* Zn on Si's site near the interface of amorphous SiO2 on amorphous InGaZnO4 (model 2), 1.9 Å into the amorphous SiO2 from interface 2, at a site bonded to 4 O, Fermi level at the VBM of amorphous InGaZnO4, against hcp Zn and Si: HISS (remark: one site in one model; includes a wider rearrangement of the stack; not converged with the cell's size; a hybrid's energy for a metal is a doubtful reference; not checked against measurements) formation energy (charge -2) 12.09 eV
* bare Si0.5Ge0.5(100), with buckled dimers (p(2×2)), C atom (bonded to O and 2 C, and to Ge of the surface) of intact adsorbed acetylacetone (enol), coverage 0.82 per nm²: r2SCAN on r2SCAN+rVV10 geometries (remark: one random arrangement of the alloy) Bader charge of C (ground state) 0.25 e, Bader charge of C (with the core hole, counting its charge) -0.67 e, adsorbate's gain of Bader electrons with the core hole (which overstates the charge transfer) 0.56
* hydrogen interstitial in a-InGaZnO4, charge +1, hydroxyl O bonded to In at 2.10 and 2.14 Å, next O at 1.65 Å from H: DFT (r2SCAN) (remark: a learned potential made the glass; this method's wavenumbers just missed their lab check) harmonic O-H stretch wavenumber 3087 cm-1, O-H bond length 0.995 Å, Bader charge of H 0.62 e
* m-phase ZrO2 (P21/c), uncompensated V_O site fraction 3.12%, clamping: polar-phase (001) plane at 0% biaxial strain, orientation: lowest in energy for this phase, cell: Zr32O62: HSE06 on r2SCAN+rVV10 geometries (remark: not checked against measurements) energy relative to the polar Pca21 film -46.9 meV per formula unit
* bulk SiGe (F-43m) in which 3.12% of the silicon sites are occupied by magnesium (impurity density 7.3×10²⁰ cm⁻³), ordered alloy, periodically repeated neutral dopants, lattice constants fixed at the undoped r2SCAN values: DFT (r2SCAN) (remark: not checked against measurements) mean linear lattice strain if the cell were freed 0.248 %, linear lattice strain per dopant density 3.39 Å³, theoretical change in the band gap from the dopants' lattice strain alone 0.011 eV
* gas-phase dissociative ionization e⁻ + CrCp(NH2) → CrCp⁺ + NH2 + 2 e⁻: CCSD(T)//ωB97X-D3(BJ) (remark: not checked against measurements) thermochemical threshold energy at 0 K 10.18 eV
* monoclinic ZrO2 [P21/c], Ag on Zr's site, net spin 1 μB at charge -2 and 0 μB at charge -3: r2SCAN + one-dimensional multiphonon theory with HSE06 coupling (remark: the host also self-traps holes; from an extrapolated curve; other routes probably dominate; such values missed their lab check badly, and real capture can be far faster) direct multiphonon capture cross-section at 300 K (hole capture at charge -3) 3.2e-20 cm²
* bond-breaking step N2H4* → NH2NH* + hydrogen adatom on molybdenum (110) with a preadsorbed N(CH3)2 density of 2.7 nm⁻², simulation cell of 1.12 nm² in the surface plane: harmonic transition-state theory on r2SCAN+rVV10//rev-vdW-DF2 (remark: the same calculation in rev-vdW-DF2 missed its lab check on clean surfaces' barriers; any barrier to entering the layer is left out) log10 of the reaction probability per collision from the gas (300 °C, if the layer doesn't block it) 0.0
* isolated Cu_ad on Au(111) (biaxial tension, ε = 3%): r2SCAN+rVV10 (remark: this method missed its lab check on metal adatoms) adsorption energy from the free atom (negative if bound) -3.203 eV
* hafnium orthosilicate [I4_1/amd, No. 141], substitutional P on the Si site paired with a vacancy on the O sublattice, charge 0, spin 1/2, about Cs symmetry, nucleus: Si with 4 O at 1.62 to 1.63 Å, 3.59 Å from the atom with the most spin: DD-PBE0 on HSE06 geometries (remark: this charge is never the stable one) net spin on the atom (in its Voronoi cell) 0.009 electrons
* diamond cubic Si [Fd-3m], Bi on Si's site next to S on Si's site, net spin 0 μB at charge +1 and 1 μB at charge 0: HSE06 + one-dimensional multiphonon theory (remark: it has rearranged away from the named sites; from an extrapolated curve; other routes probably dominate; such values missed their lab check badly, and real capture can be far faster) direct multiphonon capture cross-section at 300 K (electron capture at charge +1) 2.5e-14 cm², direct multiphonon capture cross-section at 150 K (electron capture at charge +1) 3.7e-14 cm², direct multiphonon capture cross-section at 450 K (electron capture at charge +1) 2e-14 cm², direct multiphonon capture coefficient at 300 K (electron capture at charge +1) 5.2e-07 cm³/s, activation energy of the capture cross-section near 300 K (electron capture at charge +1) -0.01 eV
* 3C-silicon carbide [F-43m, No. 216], interstitial N atom, spin-polarized, total moment 1 μB at charge state 0 and 0 μB at charge state -1: DFT (r2SCAN) (remark: one charge would lose its carrier to a band; such values missed their lab check) relaxation energy (charge 0, from the geometry of charge -1) 0.70 eV, Huang Rhys factor (charge 0, from the geometry of charge -1) 17, effective phonon energy (charge 0, along the 0/-1 configuration coordinate) 38 meV, effective phonon energy (charge -1, along the 0/-1 configuration coordinate) 57 meV
* gas-phase dissociation TiH(vinyl)3 → TiH(vinyl)2 + C2H3: B2GP-PLYP-D3(BJ)//ωB97X-D3(BJ) (remark: not checked against measurements) bond dissociation energy at 0 K 2.98 eV
* rhodium aluminide [Pm-3m, No. 221], vacancy-mediated Mg diffusion, on the Al sublattice, in a pair with one Al vacancy: DFT (r2SCAN) Bader charge of Mg (at the transition state) 1.61 e, magnetic moment of Mg (at the transition state) 0 μB, relaxation volume (at the transition state) 2.8 Å³, shortest Mg-Rh distance (at the transition state) 2.61 Å, shortest Mg-Al distance (at the transition state) 2.95 Å
* ruthenium aluminide [Pm-3m, No. 221], substitutional Nb on the Ru site: RPBE on r2SCAN geometries (remark: not checked against measurements) solution energy (against bulk Nb and bulk Ru) 0.62 eV
* [Ru(C2H4NO2)(H2O)4]⁺(aq) + C2H4NO2⁻(aq) ⇌ [Ru(C2H4NO2)2(H2O)2](aq) + 2 H2O, ligand, in any protonation state: glycinate: ωB97M-V/C-PCM//B3LYP-D4 with no outer waters (remark: the same calculation in ωB97M-V/SMD missed its lab check) log10 of the binding constant at 25 °C 19.1
* amorphous In-Ga oxide (In:Ga = 3:1), O atom (bonded to 4 In; 3.11 Å from the defect) at an O vacancy (charge 0; the missing O was bonded to 4 In; nearest metals In at 1.7 Å, In at 2.2 Å, In at 2.4 Å, In at 2.8 Å and In at 3.3 Å): DFT (r2SCAN) (remark: such values missed their lab check; a learned potential made the glass; it may ionize in a larger cell) quadrupole coupling C_Q of ¹⁷O 3.72 MHz, field-gradient asymmetry η 0.77
* substitutional Ga on the Ta site in amorphous TaC, average over sites: RPBE on r2SCAN geometries (remark: not checked against measurements; a learned potential made the glass; some hops end in hardly any well; other atoms move most in some hops; some hops don't start from their lowest state; sites were chosen for an easy hop of the host's atom) barrier to hop into a neighbouring Ta vacancy 0.37 eV
* gallium(III) phosphide [F-43m, No. 216], (111)[1-10] shear loading, all other σij = 0: DFT (r2SCAN) shear modulus (at small strain) 48 GPa
* interstitial-type O defect near the boundary of non-crystalline HfO2 on non-crystalline In2O3, d = 6.9 Å from interface 1 into a-In2O3, bonding: 2 O (q = +2), 4 In (q = -2): hybrid DFT (HSE06) (remark: one site in one model; a metastable level; the glass itself may hold the carrier; its depth differs with its charge; this method missed its lab check) transition level above valence band of amorphous In2O3 (+2/+1) 1.47 eV, transition level below conduction band of amorphous In2O3 (+2/+1) 0.57 eV, transition level above valence band of amorphous HfO2 (+2/+1) 1.66 eV, transition level below conduction band of amorphous HfO2 (+2/+1) 3.90 eV, transition level above valence band of amorphous In2O3 (+1/0) 1.30 eV, transition level below conduction band of amorphous In2O3 (+1/0) 0.74 eV
* isolated slab with 6 metal-atom layers built from bulk ferroelectric Pca21 ZrO2 in the (001) orientation, polar axis [001], 1×2 slab with 2 OH⁻ added to the positively poled face and 2 H⁺ to the negatively poled face, 2 Zr replaced by La and 1 O removed per 53 Å² cell, La in the outermost cation layer of the negatively poled face: LDA on r2SCAN+rVV10 geometries (remark: the same calculation in r2SCAN+rVV10 missed its lab check; the doped film is only metastable with the dopants in the middle; includes a rearrangement of a face with the dopants in the middle) segregation energy from the film's middle (negative if favorable) -0.715 eV per La
* aqueous conversion of [MoO2(C2HO4)2(H2O)] (distorted octahedral, singlet, ligand bound by 3 carboxyl O, protonated at carboxyl O ×2) to [MoO2(C2HO4)2] (octahedral, singlet, ligand bound by 4 carboxyl O, protonated at carboxyl O ×2), balanced by liquid water; ligand, in any protonation state: oxalate: r2SCAN-D4/SMD//B3LYP-D4 with no outer waters (remark: not checked against measurements) standard Gibbs energy change at 25 °C -9.8 kJ/mol
* (001) BaTiO3/BaZrO3 perovskite SL, 1/1 SL, zero-stress cell, space group 26 (Pmc2₁), pseudocubic frame, a ≤ b: DFT (LDA) (remark: the same calculation in PBEsol on the r2SCAN+rVV10 structure missed its lab check) optical permittivity along a 5.20, optical permittivity along b 5.20, optical permittivity along c 5.45
* reactant complex of the gas-phase reaction MoCp2 + Si(OH)(NH2)3 → MoH(OSi(NH2)3)Cp2, triplet; second reactant: a molecular model of a silanol on nitride; surface modeled: silicon nitride: ωB97X-D3(BJ) H-O distance (bond that the reaction breaks) 0.97 Å, H-O Mayer bond order (bond that the reaction breaks) 0.89, Mo-H distance (bond that the reaction forms) 2.75 Å, Mo-H Mayer bond order (bond that the reaction forms) 0.05, Mo-O distance (bond that the reaction forms) 3.72 Å, Mo-O Mayer bond order (bond that the reaction forms) 0.00
* substitutional Sb on the Ti site 1.3 Å below the Si-terminated C49-TiSi2(021) surface, a < c < b, Sb relaxes away from the substitutional site: rev-vdW-DF2 (remark: this method missed its lab check on pure metals; the real surface would probably be partly covered by its own adatoms; reference state: metastable, as a structure with a displaced host atom lies over 1 eV lower) segregation energy (from the like site 4.5 Å deep, negative if this site is favored) -3.26 eV
* β-Si3N4(0001) (6.0 NH2/nm², 6.0 NH/nm²), N atom (in C12H29N3Ta; bonded to C and Ta) of the adsorbed product of the step N-H* + Ta(NtBu)(NEt2)3 → N-Ta(NtBu)(NEt2)2* + HNEt2, 0.67 nm⁻² coverage: r2SCAN on r2SCAN+rVV10 geometries (remark: the product may have lower forms) Bader charge of N (ground state) -1.30 e, Bader charge of N (with the core hole, counting its charge) -1.16 e, adsorbate's gain of Bader electrons with the core hole (which overstates the charge transfer) 0.19
* hydroxylated (0001) surface of α-Al2O3 with a bridging OH coverage of 15.3 per nm², ordered monolayer of the silanetriol C11H24O3Si (O-H* + R-Si(OH)3 → O-Si(OH)2R* + H2O, R = undec-10-enyl), 2-molecule cell, 3.41 molecules/nm²: r2SCAN+rVV10 on rev-vdW-DF2 geometries (remark: not checked against measurements; the silanes aren't cross-linked) reaction energy per molecule (from the uncoated surface and the gas, negative if favourable) -1.17 eV
* monoclinic hafnia [P2_1/c, No. 14], substitutional Ca on the Hf site paired with an interstitial F atom, q = -3: DFT (r2SCAN) (remark: such values missed their lab check, which had only other elements) initial-state Hf 4f binding-energy shift from the perfect crystal (one atom 2.8 Å from the defect's centre) -0.65 eV, initial-state Hf 4f binding-energy shift from the perfect crystal (one atom 3.2 Å from the defect's centre) -0.41 eV
* zircon (ZrSiO4), vacancy on the Si sublattice, charge 0, spin 1, about C1 symmetry, nucleus: Zr with 8 O at 2.03 to 2.46 Å, 3.39 Å from the atom with the most spin: hybrid DFT (HSE06) (remark: a lower, rearranged state exists; the state is in doubt; the isotropic part is numerically unsure by about 3 MHz; the isotropic part lacks core polarization) isotropic ⁹¹Zr hyperfine coupling a -2.92 MHz
* the reaction acac* + H2O* → Hacac* + OH* on Ir(100), Hacac: acetylacetone (enol), acac: acetylacetonate: harmonic transition-state theory on RPBE//rev-vdW-DF2 log10 of the forward rate constant in s⁻¹ (200 °C, per site at unit coverages) 2.3, log10 of the forward rate constant in s⁻¹ (300 °C, per site at unit coverages) 3.7, log10 of the forward rate constant in s⁻¹ (400 °C, per site at unit coverages) 4.8, log10 of the backward rate constant in s⁻¹ (300 °C, per site at unit coverages) 4.9
* a Si vacancy with added H near the interface of Si4O5N2 on Si(001), 1.0 Å into the Si from interface 1: hybrid DFT (HSE06) (remark: one site in one model; the defect moves or rebonds away from this site; this method missed its lab check) isotropic Si-29 hyperfine coupling of the atom with the most spin (charge state 0) -262.8 MHz
* Ru vacancy in a stack of amorphous Al2O3 between Ru(0001) electrodes, within the electrode, d = 4.2 Å from interface 1, site with 12 Ru bonds, 10.5×10¹³ cm^-2: DFT (r2SCAN) (remark: one site in one model) shortest distance across the vacancy, Ru-Ru 2.64 Å